DFT results

Task: estimate the r2SCAN result for Cr4ZnC2As in P-6m2.
Answer: plasma frequency 1.98 eV, root-mean-square Fermi velocity 2.41 ×10⁵ m/s, ρλ 33.6 ×10⁻¹⁶ Ω m², smallest intraband plasma frequency 0.37 eV, largest principal plasma frequency 2.41 eV and resistivity scaling figure of merit ρλ for the best axis 22.9 ×10⁻¹⁶ Ω m²

Q: What does r2SCAN shifted to the HSE06 gap give for TlVO(SO4)2 in P212121?
A: The static refractive index n(0) is 1.90, the ε_inf is 3.61, the real part of the complex refractive index at 589 nm is 1.98, the long-wavelength birefringence is 0.087, the Δn at 589 nm is 0.160 and the V-number is 12.

Q: What does r2SCAN shifted to the HSE06 gap give for Fr₂Be₃S₄ in Ibam?
A: The direct-transition absorption onset at α = 1 × 10⁴ cm⁻¹ is 4.60 eV, the computed blueshift of the absorption onset from the bandgap is 0.70 eV, the direct-transition absorption onset at α = 10 × 10⁴ cm⁻¹ is 5.56 eV, the direct contribution to the absorption coefficient at 589 nm is 0.00 per μm and the ideal solar cell efficiency for a 0.5 μm thick absorber with direct absorption only is 0.0 %.

Q: What does r2SCAN+rVV10 give for C₂₄H₃₀Cl₂N₂O₆ in P1̄?
A: The carbon 2p occupation number per atom is 2.7, the DOS-weighted average of E − E_VBM over occupied C 2p states is -4.17 eV, the hydrogen 1s occupation number per atom is 0.7, the DOS-weighted average of E − E_VBM over occupied H 1s states is -4.84 eV, the oxygen 2p occupation number per atom is 4.7 and the DOS-weighted average of E − E_VBM over occupied O 2p states is -3.01 eV.

Task: estimate the r2SCAN result for LaGaSi in P3m1.
Answer: shortest Ga–Si bond length 2.43 Å and shortest La–Ga bond length 3.17 Å

Task: estimate the r2SCAN+rVV10 shifted to the HSE06 gap result for RbAgPS3 in C2/m.
Answer: refractive index n at 12° from [100] (λ = 589 nm) 2.28, refractive index (589 nm, 37° from c) 2.33 and RI at 589 nm (along b) 2.37

Q: What does r2SCAN give for Y₄InSnN in Cmcm?
A: The colour parameter L* is 71, the a* (CIELAB colour) is 5, the b* value is 5 and the CIELAB chroma C* is 8.

Q: What does r2SCAN give for Ru₂CuAl₃ in Cmmm?
A: The second-order elastic constant C44 is 135 GPa, the second-order elastic constant C55 is 132 GPa and the second-order elastic constant C66 is 84.6 GPa.